Computed values

| crystal | symmetry | case | method | remark | isotropic ¹⁴N hyperfine coupling a [MHz] | axial ¹⁴N hyperfine coupling b (A∥ = a + 2b) [MHz] | quadrupole coupling eQVzz/h of ¹⁴N [MHz] | net spin on the atom (in its Voronoi cell) [electrons] |
|---|---|---|---|---|---|---|---|---|
| wurtzite AlN | P63mc | Ge on Al's site next to interstitial N, charge -1, spin 1/2, about Cs symmetry, nucleus: N with 3 Al at 1.87 to 1.89 Å and 1 Ge at 1.96 Å, 1.96 Å from the atom with the most spin, mean of 2 alike | DD-PBE0 on HSE06 geometries | this charge is never the stable one | 51.2 | 6.01 | 1.37 | 0.127 |
| hexagonal BN | - | B-site Mg complexed with N-site O, at the measured lattice, charge +1, spin 1/2, about Cs symmetry, nucleus: N with 2 B at 1.42 to 1.43 Å and 1 Mg at 1.95 Å, with the most spin, mean of 2 alike | DD-PBE0 on HSE06 geometries | - | 43.8 | 21.4 | 2.00 | 0.410 |